Task: estimate the GGA-PBEsol result for 27R-carborundum (+2% biaxial strain in the (0001) plane).
Answer: CBM effective mass 0.38 m_e
As measured, unstrained SiC (alpha, wurtzite, P63mc) has an electron mass of 0.6 m_e (300 K).

Task: estimate the GGA-PBEsol result for Al₂Cu [P-3m1] (-1% biaxial strain in the (0001) plane).
Answer: relative change in the (0001) interplanar spacing 0.540 %

Task: estimate the GGA-PBE result for SrSnSi₂ [P4/mmm] (at 0.5 GPa).
Answer: mean atomic volume 22.8 Å^3/atom

Q: What does GGA-PBEsol give for BaLuO₂I [Cmcm]?
A: The wavenumber of the lowest-lying optical phonon at the Brillouin zone centre (negative if imaginary) is 31.79 cm-1, the mean electronic dielectric constant ε_∞ is 4.326 and the polarization-averaged long-wavelength refractive index is 2.080.

Q: What does GGA-PBE give for Zn2SnSiO6 [R3] (+1.12% shear strain between [0001] and [1-100])?
A: The calculated smallest valence-to-conduction band gap at the same k-point is 1.790 eV.

Task: estimate the PET-OMat-S (machine-learned potential) result for Th₂Sn₃Bi₃ [R-3m] (+3% uniaxial strain along [0001], other dimensions held).
Answer: strain energy per atom 7.452 meV atom⁻¹ and σ (uniaxial, tension positive) 2.642 GPa

Q: What does GGA-PBEsol give for a two-dimensional (2D) nanosheet of WMoS₄ (-0.75% biaxial strain in its plane)?
A: The strain energy per atom is 1.997 meV atom⁻¹ and the mean in-plane stress (σ_xx + σ_yy)/2 (negative in compression) is -1.385 N/m.

Q: What does GGA-PBEsol give for NiGe [P63/mmc]?
A: The volumetric mass density is 8.013 g/cm³, the mean nearest-neighbour distance is 2.405 angstrom, the length of lattice vector a is 3.595 angstrom, the c is 4.863 angstrom and the shortest Ni–X distance (X any atom) is 2.405 angstrom.